* sixth transition state in the aqueous cleavage of the Si-N bond of Si(NH2)2F-NHSiH3 (a cluster model of silicon nitride) by F⁻, 6 further explicit waters, etchant at 1 mol/L, associative path; at this point: H transfer: B3LYP-D4/C-PCM Si-N distance (bond to the leaving group) 1.821 Å, magnitude of the imaginary frequency 860 cm-1
* H/Si(100)-(2×1) at 1 ML coverage (one H on each dimerized Si), band of the bend of CH bonded to two C and Hf (the 6th highest in wavenumber of 6 such; 3 modes per cell) at the reacting site after the step Si-H* + HfCp(NMe2)3 → Si-Hf(C5H5)(NMe2)2* + HNMe2, 1.2 nm² cell: rev-vdW-DF2 (remark: not checked against measurements; the product may have lower forms) infrared intensity (per cell, field normal to the surface) 18 km/mol
* gaseous Zn(OMe)2⁺, doublet, cation of: dimethoxozinc: ωB97X-D3(BJ) zero-point energy 2.187 eV
* clean Ge(001)-2×1, reaction N (adatom) + Ge (top layer) → N (top layer) + Ge (adatom) (an adatom's exchange into the top layer), 2.56 nm² cell: rev-vdW-DF2//r2SCAN+rVV10 (remark: not checked against measurements) reaction energy -0.12 eV
* interstitial hydrogen in amorphous indium gallium zinc oxide (In:Ga:Zn = 2:1:1), mean over 4 sites with 1 In + 1 Ga around the site: hybrid DFT (HSE06) (remark: a learned potential made the glass; not checked against measurements; in r2SCAN it would probably ionise first at some sites) lowest single-hop barrier (charge -1, H moves among the metals) 0.90 eV
* InGaZnO4 in a low-density amorphous state at 5.24 g/cm³, In atom (bonded to 4 O; to 5 O without the defect; 2.50 Å from the defect) at an O vacancy (charge 0; the missing O was bonded to 2 In and 1 Zn; nearest metals In at 1.8 Å, Zn at 2.1 Å, In at 2.5 Å, Ga at 3.1 Å and Ga at 3.6 Å): DFT (r2SCAN) (remark: not checked against measurements; a learned potential made the glass; with the core hole its sign may differ) initial-state In 1s binding-energy shift (relative to its element's mean in the defect-free film) 0.22 eV, initial-state In 1s binding-energy shift (relative to the same atom without the defect) 0.25 eV
* NbAl3 in I4/mmm, (211) surface, outer planes as cut: Al/Nb/Al/Al at depths of 0.0/0.4/0.8/1.3 Å, axes: 3.8 × 3.8 × 8.6 Å: RPBE//rev-vdW-DF2 (remark: not checked against measurements) surface energy (at mid-range chemical potentials) 1.98 J/m²
* TiSi in Pnma, 0.2 at.% excess Ti: PBEsol + transition-state theory with r2SCAN vibrations (remark: the same calculation in r2SCAN missed its lab check on diffusion in compounds; leaves out a mechanism that could be faster; a lower path may exist) Arrhenius activation energy at 300 °C of the net-transport (not tracer) diffusivity of Ti (along b) 1.34 eV, log10 of the net-transport (not tracer) diffusivity of Ti in cm²/s at 100 °C (along b) -24.2, log10 of the net-transport (not tracer) diffusivity of Ti in cm²/s at 300 °C (along b) -17.8, log10 of the net-transport (not tracer) diffusivity of Ti in cm²/s at 400 °C (along b) -16.1